Calculations on an O vacancy with added H near the interface of SiO2 on the polar faces of 4H-SiC (0.9 Å into the amorphous SiO2 from interface 1, the Si face, (0001), of 4H-SiC against SiO2) with HISS (remark: one site in one model; shallow levels aren't counted; the passivant doesn't stay bonded at the defect) yield an equilibrium defect charge at E$_{F}$ − E$_{V}$ = 0, referenced to the 4H-SiC valence band of 1 e and a stable charge q for a Fermi energy at the 4H-SiC conduction-band edge of -1 e.